Compound, Space group, Theory, Remark, E_f [eV atom⁻¹]
La3YO6, Pm, r2SCAN, doubtful: it includes the strain energy of another functional's geometry, -3.77
CdZnBa2O2Se2, Pm, PW91, doubtful: it includes the strain energy of another functional's geometry, -1.70